Calculated properties

compound, symmetry, theory, result
triclinic SbAs3P4, No. 1, PBE+D3(BJ), avg. distance from Sb to its 3 NNs 2.591 Å
Sb4PO4Cl, C2/m, DFT (PBE), avg. distance from Sb to its 3 NNs 2.245 Å
BiSbS3, Cm, r2SCAN+D3(BJ), avg. distance from Sb to its 3 NNs 2.558 Å; avg. distance from Bi to its 3 NNs 2.646 Å
monoclinic InBi2SbS6, No. 8, r2SCAN+D3(BJ), avg. distance from Sb to its 3 NNs 2.539 Å; avg. distance from In to its 3 NNs 2.509 Å